Calculated properties

Formula & Symmetry & Case & Functional & Remark & Theoretical energy band gap [eV] & experiment \\
\hline
I$_{2}$Pb & - & atomically thin sheet & PW91 & - & 2.60 & - \\
AlBN$_{2}$ & Pmm2, No. 25 & at 1.5 GPa & PBE0 & - & 4.40 & - \\
NbSe$_{2}$ & - & atomically thin sheet & GFN1-xTB (tight binding) & - & 0.00 & - \\
Ag$_{2}$AuI$_{3}$ & P$\bar{3}$m1, No. 164 & - & DFT (PBEsol) & - & 0.00 & - \\
IrSe$_{2}$ & P4$_{2}$/mnm, No. 136 & - & revPBE & - & 0.00 & IrSe2 (orthorhombic, Pnma): optical gap 1.0 eV (polycrystal, p-type, approximate value) \\
Ga$_{4}$SSe$_{3}$ & P3m1, No. 156 & -1% uniaxial strain along [1-100] & HSE06@PBE & - & 1.73 & - \\
GeSi3O8 & C2/m & - & DFT (r2SCAN) & - & 4.82 & - \\
AlAs$_{2}$In$_{5}$P$_{4}$ & P3m1, No. 156 & -2% biaxial strain in the (0001) plane & DFT (r2SCAN) & - & 0.90 & - \\
B$_{4}$GaN$_{5}$ & R3m, No. 160 & - & DFT (r2SCAN) & doubtful: two programs disagree under PBEsol & 2.77 & - \\
rutile O$_{2}$Ti & - & - & GW (G0W0 from PBE) & - & 3.15 & band gap 3.0 eV (rutile) \\
CIn$_{2}$S & P3m1, No. 156 & +1% biaxial strain in the (0001) plane & PBEsol+D3(BJ) & - & 0.00 & - \\
GeHf$_{2}$O$_{6}$Sn & - & atomically thin sheet, +1% biaxial strain in its plane & PBE0@PBE & - & 5.08 & - \\